compound & space group & functional & VB1–VB2 splitting [eV] \\
\hline
KCN4HO5 & Cc & DFT (r2SCAN) & 0.00 \\